Calculated properties

[DFT-r2SCAN] Mg2Ru2Sn, thin (100)-oriented layer, about 10 Å thick (on the ordered crystal's own axes), with Cd for the outermost Mg (remark: doubtful: the cells may be in different spin or electronic states, so their differences needn't come from the stated change): workfunction = 4.11 eV
[DFT-HSE06] Pb2OF2 in P42/nmc, (1 0 0) surface plane, 16.3 Å film: electron affinity (EA) = 2.86 eV
[DFT (LDA)] Ga6Al2P3As5 in Pm, neutral As-on-Al antisite (site 2 of 2), 32-atom cell, from the pure elements (remark: doubtful: it includes the strain energy of another functional's geometry): formation energy E_f = 2.44 eV
[DFT (LDA)] Ni6TiSi3Ge in Amm2 (remark: doubtful: it includes the strain energy of another functional's geometry): formation enthalpy = -0.62 eV per atom
[DFT-r2SCAN] Cs2In2As2O in C2/m, (0 1 0) surface plane, 4.3 Å film: E_vac − E_VBM = 2.63 eV
[HSE06+D3] Bi2OS2 in P4/nmm, Sb substituting for Bi (4-fold site), 25% Sb: unit cell dimension a = 3.897 angstrom, c-axis length = 13.88 angstrom, mean dopant-site bond length (CN = 4) = 2.259 angstrom, relative change in volume per atom = -2.193 %
[MVS] Sc6IrAg5 in Cmmm, (010) surface, 21.4 Å film: workfunction = 3.78 eV
[DFT-PBEsol] Rb2Tl4TaNbSe8 in P-42m: theoretical VBM–CBM gap = 1.88 eV
[r²SCAN+D3(BJ)] TaWS3Se in Pm, 2D slab, 1 layer: formation enthalpy = -0.95 eV per atom
[HSE06+D3(BJ)] Ta3WS6Se2 in Imm2, Te_Se, 1 in 4: density of states within about 0.4 eV of the Fermi energy = 0.349 states/eV per atom
[DFT (LDA)] TiNb3B4 in Pmm2, Ga_B (site 4 of 4), 1 in 16 (remark: doubtful: it includes the strain energy of another functional's geometry): energy of substitution = 2.28 eV
[DFT-PBEsol] MgHg3SeTe3 in R3m, S_Te (next to 1 Hg and 3 Mg), 1 in 12: energy of substitution = -0.74 eV
[MS1] In2GaAl3P6 in P3m1: theoretical maximum gap around the Fermi energy = 1.517 eV, theoretical HOMO-LUMO energy gap ΔEHL = 1.517 eV
[DFT-HSE06] RaGaAs in P3m1, (11-20) surface, 10.9 Å film: theoretical smallest valence-to-conduction band gap at the same k-point = 0.787 eV
[DFT (LDA)] Y3TiGa12 in P4/mmm, neutral Ti_Y (site 1 of 2), 32-atom cell, from the pure elements (remark: doubtful: it includes the strain energy of another functional's geometry): formation energy E_f = 1.47 eV
[DFT-HSE06] Au7In6Sn2 in R3, Ge_In (11-fold site), 1 in 12: density of states within about 0.4 eV of the Fermi energy = 0.317 states/eV per atom
[DFT-PBEsol] MoAl in P4/nmm: density of states within about 0.4 eV of the Fermi energy = 0.532 states/eV per atom, G_VRH = 106.3 GPa, Young's modulus E in the Hill approximation = 265.4 GPa, single-crystal elastic constant C11 = 304.9 GPa, single-crystal elastic constant C12 = 90.20 GPa, single-crystal elastic constant C13 = 132.1 GPa
[r²SCAN+D3(BJ)] anorpiment (As2S3), Pb_As (site 1 of 4), 1 in 16: theoretical maximum gap around the Fermi energy = 1.835 eV, theoretical HOMO-LUMO energy gap ΔEHL = 0.000 eV [measured: undoped As2S3 (amorphous): optical gap 2.5 eV (10 K)]
[DFT-PBEsol] Al2SSe2 in Imm2 (remark: without LO-TO splitting): ω_max(Γ) = 477 cm^-1
[DFT-PBEsol] AgCu3In in P-1, neutral Cu-on-In antisite, 30-atom cell, from the pure elements: formation energy E_f = 0.39 eV
[DD-r²SCANH] LiAg2BiCl6 in R3: theoretical maximum gap around the Fermi energy = 5.195 eV, theoretical HOMO-LUMO energy gap ΔEHL = 5.195 eV
[DFT-PBEsol] YbFeGe in C2/m, (0 1 0) surface plane, 4.1 Å film: net magnetic moment μ = 0.59 μB/atom
[B1WC] Sn5CdSe6 in C2/m: theoretical VBM–CBM gap = 0.58 eV
[DFT (LDA)] Hf2TiS2Se4, 2D slab: E_vac − E_VBM = 5.79 eV